1. GaAl3P4 (P-43m), Zr_Ga center, alloy with ordered site occupancies: r²SCAN number of unpaired spins in charge state +1 0.0, number of unpaired spins in charge state 0 1
2. zinc-blende gallium phosphide (F-43m), Ag_Ga center: r²SCAN (remark: the spin is unsure) number of unpaired spins in charge state 0 2, number of unpaired spins in charge state -1 1, number of unpaired spins in charge state -2 0.0, μ_Ag in the PAW sphere at defect charge state q = 0 0.23 μB
3. alpha-molybdenum trioxide (Pnma), Cu_i center: r2SCAN+rVV10 (remark: the spin is unsure; a lower state may be missing) number of unpaired spins in charge state +3 0.0, number of unpaired spins in charge state +2 1, number of unpaired spins in charge state +1 0.0, number of unpaired spins in charge state 0 1, μ_Cu in the PAW sphere at defect charge state q = +2 0.62 μB, μ_Cu in the PAW sphere at defect charge state q = 0 0.05 μB
4. zircon (ZrSiO4), N_i center: r²SCAN (remark: the spin is unsure; a lower state may be missing; the guest may have taken a host atom's site) number of unpaired spins in charge state -3 0.0
5. Al4Sb3As (P-43m), B_i center, alloy with ordered site occupancies: r2SCAN+rVV10 (remark: the spin is unsure; a lower state may be missing) number of unpaired spins in charge state +1 0.0, number of unpaired spins in charge state 0 1, number of unpaired spins in charge state -1 0.0, μ_B in the PAW sphere at defect charge state q = 0 0.03 μB
6. tetragonal perovskite barium titanate, Mo_Ba center: r²SCAN (remark: the perfect host is probably unstable at 0 K; the spin is unsure) number of unpaired spins in charge state +1 3
7. HfZrO4 (HZO) (P-1), Ca_Zr center, alloy with ordered site occupancies: r²SCAN number of unpaired spins in charge state 0 0.0, number of unpaired spins in charge state -1 1, number of unpaired spins in charge state -2 0.0
8. ferroelectric lithium tantalate, Au_Ta center: r²SCAN (remark: the spin is unsure) number of unpaired spins in charge state -4 0.0, μ_Au in the PAW sphere at defect charge state q = +3 0.13 μB, μ_Au in the PAW sphere at defect charge state q = +2 0.15 μB, μ_Au in the PAW sphere at defect charge state q = +1 0.11 μB, μ_Au in the PAW sphere at defect charge state q = -1 0.40 μB, μ_Au in the PAW sphere at defect charge state q = -3 0.53 μB
9. orthorhombic Sb2Se3 (Pnma), interstitial Ti: r2SCAN+rVV10 (remark: the spin is unsure; a lower state may be missing) number of unpaired spins in charge state +4 0.0, number of unpaired spins in charge state +3 1, number of unpaired spins in charge state +2 2, number of unpaired spins in charge state 0 0.0, number of unpaired spins in charge state -1 1, number of unpaired spins in charge state -2 0.0
10. zeta-niobium pentoxide, Ar_i center: r²SCAN (remark: the spin is unsure; a lower state may be missing; the guest may have taken a host atom's site) number of unpaired spins in charge state +3 1, number of unpaired spins in charge state +2 0.0, μ_Ar in the PAW sphere at defect charge state q = +3 0.00 μB
11. 2H-molybdenum diselenide (P6_3/mmc), Cd_Mo center: r2SCAN+rVV10 (remark: the spin is unsure) number of unpaired spins in charge state +1 1, μ_Cd in the PAW sphere at defect charge state q = +1 0.02 μB
12. rutile GeO2 (P42/mnm), interstitial Co: r²SCAN (remark: a lower state may be missing) number of unpaired spins in charge state +3 0.0, number of unpaired spins in charge state +2 1, number of unpaired spins in charge state +1 2, μ_Co in the PAW sphere at defect charge state q = +2 0.93 μB, μ_Co in the PAW sphere at defect charge state q = +1 1.89 μB
13. monoclinic HfO2 (P21/c), C on O's site, on the 4e site with 3 Hf + 1 O neighbours at a mean 2.19 Å: r²SCAN (remark: the spin is unsure) number of unpaired spins in charge state +6 0.0
14. MgZnSe2 (P-4m2), Pt_Mg center, alloy with ordered site occupancies: r2SCAN+rVV10 (remark: the spin is unsure) number of unpaired spins in charge state 0 2, number of unpaired spins in charge state -1 1, number of unpaired spins in charge state -2 0.0, μ_Pt in the PAW sphere at defect charge state q = 0 0.94 μB, μ_Pt in the PAW sphere at defect charge state q = -1 0.52 μB
15. YAl3N4 (Cm), P_Al center, alloy with ordered site occupancy, 2a crystallographic site with 4 adjacent nitrogen atoms, 1.96 Å away on average: r²SCAN (remark: a lower state may be missing) number of unpaired spins in charge state -3 1
16. GaAlSb2 (P-4m2), P on Ga's site, an ordered alloy: r2SCAN+rVV10 number of unpaired spins in charge state +2 0.0, number of unpaired spins in charge state +1 1, number of unpaired spins in charge state 0 0.0, μ_P in the PAW sphere at defect charge state q = +1 0.08 μB
17. ordered inverse spinel zinc orthostannate (P4_122), Pd_Sn center: r²SCAN (remark: the spin is unsure) number of unpaired spins in charge state +1 1, number of unpaired spins in charge state 0 0.0, number of unpaired spins in charge state -1 1, μ_Pd in the PAW sphere at defect charge state q = +1 0.09 μB, μ_Pd in the PAW sphere at defect charge state q = -1 0.61 μB
18. Aurivillius-phase strontium bismuth tantalate (Cmc2_1), Ir_Ta center: r²SCAN (remark: the spin is unsure) number of unpaired spins in charge state +4 0.0, number of unpaired spins in charge state +3 1, number of unpaired spins in charge state +2 2, number of unpaired spins in charge state +1 3, number of unpaired spins in charge state 0 2, number of unpaired spins in charge state -1 1
19. In3AlAs4 (P-43m), Ag on In's site, an ordered alloy: r2SCAN+rVV10 (remark: the spin is unsure) number of unpaired spins in charge state -1 1, number of unpaired spins in charge state -2 0.0, μ_Ag in the PAW sphere at defect charge state q = -1 0.13 μB
20. Ga3AlP4 (P-43m), Fe_i center, alloy with ordered site occupancies: r²SCAN (remark: a lower state may be missing) number of unpaired spins in charge state +2 4, number of unpaired spins in charge state +1 3, number of unpaired spins in charge state 0 2, μ_Fe in the PAW sphere at defect charge state q = +2 3.09 μB, μ_Fe in the PAW sphere at defect charge state q = +1 2.67 μB, μ_Fe in the PAW sphere at defect charge state q = 0 2.15 μB
21. HfSiO4 (hafnium silicate) (I4_1/amd), Mn_Si center: r²SCAN number of unpaired spins in charge state +2 1, number of unpaired spins in charge state +1 2, number of unpaired spins in charge state 0 3, number of unpaired spins in charge state -1 4, number of unpaired spins in charge state -2 5, μ_Mn in the PAW sphere at defect charge state q = +2 1.04 μB
22. MgZnO2 (Pmc2_1), Si_O center, ordered alloy, Wyckoff position 2a, neighbors: 2 Mg + 2 Zn, mean distance 1.98 Å: r²SCAN (remark: the spin is unsure) number of unpaired spins in charge state +6 0.0, number of unpaired spins in charge state +4 0.0, number of unpaired spins in charge state +3 1, number of unpaired spins in charge state +2 0.0, μ_Si in the PAW sphere at defect charge state q = +3 0.15 μB
23. luzonite Ga3AlAs4 (P-43m), W_Ga center, alloy with ordered site occupancies: r²SCAN (remark: the spin is unsure) number of unpaired spins in charge state +1 2, number of unpaired spins in charge state -1 0.0, μ_W in the PAW sphere at defect charge state q = +1 1.60 μB
24. zinc-blende ZnS (F-43m), P_Zn center: r²SCAN number of unpaired spins in charge state +3 0.0, number of unpaired spins in charge state +1 0.0, number of unpaired spins in charge state 0 1, number of unpaired spins in charge state -1 0.0, number of unpaired spins in charge state -2 1, μ_P in the PAW sphere at defect charge state q = 0 0.33 μB